At the HSE06+D3 level, VPt3S4Se4 (space group Pm, no. 6) shows an a of 8.040 angstrom, a unit-cell parameter b of 3.577 angstrom, a cell length c of 8.200 angstrom, a volumetric mass density of 7.641 g cm⁻³, an average nearest-neighbor distance ⟨dNN⟩ of 2.393 angstrom and a β (conventional cell) of 95.34 degrees.